Simulation summary

formula, symmetry, case, theory, remark, result
TiMoN2, P3m1, "P substituting for N (site 4 of 4), 6.25% P", PBE, -, electronic density of states near the Fermi level (within about 0.4 eV) 0.519 states/eV per atom; spin polarisation in the vicinity of the Fermi level -2.18 %; M_tot per cell 1.765 μ_B; maximum local spin moment 0.240 μ_B
Ti3IrSi4, No. 6, "Ag atom occupying an Ir lattice site, site fraction 1/4", r2SCAN, -, electronic density of states near the Fermi level (within about 0.4 eV) 0.515 states/eV per atom
Ba2AlSb, No. 38, "neutral native Ba interstitial, 32-atom supercell", PBE, "doubtful: the average over energy may be far from the value at the Fermi level itself, and can even change the other way", electronic density of states near the Fermi level (within about 0.4 eV) 0.666 states/eV per atom
Ge2Si9C, No. 156, -, vdW-DF, "doubtful: the average over energy may be far from the value at the Fermi level itself, and can even change the other way", electronic density of states near the Fermi level (within about 0.4 eV) 0.063 states/eV per atom
LaIrSi3, No. 107, "Al atom occupying a Si lattice site (5-fold site), x_Al = 16.7%", AM05, -, electronic density of states near the Fermi level (within about 0.4 eV) 0.317 states/eV per atom
BeGePAs, No. 160, "S atom occupying an As lattice site, x_S = 25%", r2SCAN, -, electronic density of states near the Fermi level (within about 0.4 eV) 0.137 states/eV per atom
Ni3Al5, P4/mmm, "Au substituting for Ni (site 2 of 3), 16.7% Au", PBE, -, electronic density of states near the Fermi level (within about 0.4 eV) 0.383 states/eV per atom
Li2AgSn, No. 216, "Mg atom occupying an Ag lattice site, site fraction 1/8", PW91, -, electronic density of states near the Fermi level (within about 0.4 eV) 0.247 states/eV per atom
CrN, I4/mmm, -, LAK, doubtful, electronic density of states near the Fermi level (within about 0.4 eV) 0.049 states/eV per atom
Heusler TiFe2Sn, No. 225, "In atom occupying a Sn lattice site, site fraction 1/8", PBEsol, -, electronic density of states near the Fermi level (within about 0.4 eV) 0.434 states/eV per atom
Sn3PbGe4Si4, P1, -, PBEsol, -, electronic density of states near the Fermi level (within about 0.4 eV) 0.177 states/eV per atom; mixing energy relative to SnGeSi and PbGeSi in the Ima2 structure 10.41 meV/atom
InTi2N, P63/mmc, -, PBE, -, electronic density of states near the Fermi level (within about 0.4 eV) 0.553 states/eV per atom
HfW2Ti5C8, C2/m, "neutral Ti vacancy (site 1 of 3), 32-atom cell", r2SCAN, -, electronic density of states near the Fermi level (within about 0.4 eV) 0.263 states/eV per atom
GaBi, P4/nmm, -, LDA, -, electronic density of states near the Fermi level (within about 0.4 eV) 0.364 states/eV per atom
fcc Ir, Fm-3m, "neutral Ir vacancy, 27-atom cell", LAK, "doubtful: the average over energy may be far from the value at the Fermi level itself, and can even change the other way", electronic density of states near the Fermi level (within about 0.4 eV) 0.920 states/eV per atom
bct Sn, I4/mmm, "(100) surface, 9.9 Å film", PBEsol, -, electronic density of states near the Fermi level (within about 0.4 eV) 0.563 states/eV per atom
NiAsP, No. 29, "neutral Ni vacancy, 24-atom supercell", r2SCAN, -, electronic density of states near the Fermi level (within about 0.4 eV) 0.322 states/eV per atom
LiCdC12, No. 191, "Pb atom occupying a Cd lattice site, site fraction 1/4", vdW-DF-cx, -, electronic density of states near the Fermi level (within about 0.4 eV) 0.212 states/eV per atom
PdTaNbSe6, No. 8, -, rVV10, -, electronic density of states near the Fermi level (within about 0.4 eV) 0.223 states/eV per atom
RuCu2Al6, No. 65, "Pb atom occupying an Al lattice site (next to 2 Cu and 2 Ru), x_Pb = 8.33%", WC, -, electronic density of states near the Fermi level (within about 0.4 eV) 0.449 states/eV per atom
Nb2CuAl, No. 47, "Zn atom occupying a Cu lattice site, 25% Zn doping, +1% biaxial strain in the (001) plane ({100} in the parent tetragonal cell)", WC, -, electronic density of states near the Fermi level (within about 0.4 eV) 0.613 states/eV per atom
WAsI, No. 6, "Nb atom occupying a W lattice site (next to 1 As, 5 I and 2 W), x_Nb = 25%", r2SCAN+D3(BJ), -, electronic density of states near the Fermi level (within about 0.4 eV) 0.402 states/eV per atom
cubic ReO3, -, "neutral O vacancy, 32-atom supercell", r2SCAN, doubtful, electronic density of states near the Fermi level (within about 0.4 eV) 0.303 states/eV per atom
In2S2Se, No. 9, -, RPBE, doubtful, electronic density of states near the Fermi level (within about 0.4 eV) 0.013 states/eV per atom
CoNi3Si8, No. 65, "neutral Si vacancy (next to 4 Ni), 24-atom supercell", PBEsol, -, electronic density of states near the Fermi level (within about 0.4 eV) 0.263 states/eV per atom
MgCu2-type ScAl2, -, "Mg atom occupying a Sc lattice site, site fraction 1/8", LDA, -, electronic density of states near the Fermi level (within about 0.4 eV) 0.519 states/eV per atom
La3Al11, No. 12, -, r2SCAN, -, electronic density of states near the Fermi level (within about 0.4 eV) 0.341 states/eV per atom
Hf4C3N, Pm-3m, -, LDA, -, electronic density of states near the Fermi level (within about 0.4 eV) 0.177 states/eV per atom; Hill shear modulus 211.8 GPa; Young's modulus E in the Hill approximation 507.0 GPa; mixing energy relative to HfC and HfN in the Fm-3m structure -52.01 meV/atom; Poisson's ratio from the Hill-averaged bulk and shear moduli 0.197; polycrystalline longitudinal elastic wave velocity vl 6.457 km/s
Ru2CoNiAl4, No. 166, "neutral Al vacancy (8-fold site), 32-atom supercell", PBEsol, -, electronic density of states near the Fermi level (within about 0.4 eV) 0.417 states/eV per atom
NbWSSe3, Pmm2, "neutral W-on-Nb antisite (next to 6 Se), 24-atom cell", PBE, -, electronic density of states near the Fermi level (within about 0.4 eV) 0.354 states/eV per atom
Pt2Ge, No. 157, "Sb atom occupying a Ge lattice site (site 2 of 2), site fraction 1/9", LAK, -, electronic density of states near the Fermi level (within about 0.4 eV) 0.176 states/eV per atom
NbMoN2, No. 156, "Se atom occupying a N lattice site (site 2 of 4), x_Se = 25%", PBE, -, electronic density of states near the Fermi level (within about 0.4 eV) 0.510 states/eV per atom